Calculated properties

crystal & space group & system & functional & remark & result \\
\hline
MgCd$_3$TeSe$_3$ & R3m & - & DFT-HSE06 & - & G$_{Hill}$ 15.87 GPa; Young's modulus (Voigt–Reuss–Hill average) 42.79 GPa; formation energy referenced to the P$\bar{4}$3m phases of MgCd$_3$Te$_4$ and MgCd$_3$Se$_4$ 12.51 meV atom⁻¹; Poisson's ratio (Voigt–Reuss–Hill average) 0.348; polycrystalline P-wave velocity 3.672 km s⁻¹; transverse sound velocity v$_t$ of the polycrystalline aggregate 1.773 km s⁻¹ \\
Ca3Sn & P63/mmc & - & DFT-PBEsol & - & compression modulus 32 GPa \\
AgAlSeS & I2$_1$2$_1$2$_1$ & - & GAM & doubtful: the cell and its end members may not have kept one structure & formation energy referenced to the I$\bar{4}$2d phases of AgAlS$_2$ and AgAlSe$_2$ 8.288 meV atom⁻¹ \\
VCo$_4$Ga$_3$ & I4/mmm & (100) surface, 10.0 Å thick film & DFT-r2SCAN & doubtful: the cell isn't fully relaxed & work function φ 4.7 eV \\
Mg$_2$Zn$_2$SnSiO$_8$ & C2/m & - & HSE06@PBE & - & computed band gap 3.9 eV \\
La3Bi2Te & P-3m1 & (11-20) surface, 9.2 Å film & MS0 & - & electronic DOS in a window of about ±0.2 eV centered on the Fermi energy 0.469 states/eV per atom \\
wolframite-type gallium orthotantalate & - & Ga-site Ni (Ni$_{Ga}$), 25% Ni substitution & AM05 & - & net spin magnetic moment per cell 1 Bohr magnetons; maximum local spin moment 0.724 Bohr magnetons \\
Ag$_3$Cl$_5$ & C2/m & - & PET-OMat-S (machine-learned potential) & doubtful: it relaxed to a cell whose proportions differ from the given one's by over 8% & formation energy -0.6 eV per atom \\